Computed values

According to DFT-LDA, the AgLi2Sn(110) surface (Fm-3m, no. 225) (8.9 Å thin film) has a γ_surf of 0.69 J/m^2.

According to r2SCAN meta-GGA, Mg2N5P3Si4Zn2 (P1, no. 1) has an electron effective mass of 0.58 m₀.